First-principles data

1. Ta2Ru3Pt3 in Pmmm: DFT-r2SCAN ε$_2$ at 3 eV excluding the intraband (Drude) term 33, ε$_2$ at 5 eV excluding the intraband (Drude) term 12